Computed values

ordered Si0.25Ge0.75O2 [P2] / DFT (PBEsol) / E_mix (ref. GeO2 and SiO2, both Pbcn) 11.19 meV atom⁻¹